Simulation summary

r2SCAN+D3(BJ)-ATM run on BaMgNa2V2O8 (P-3) finished: static dielectric constant = 10.8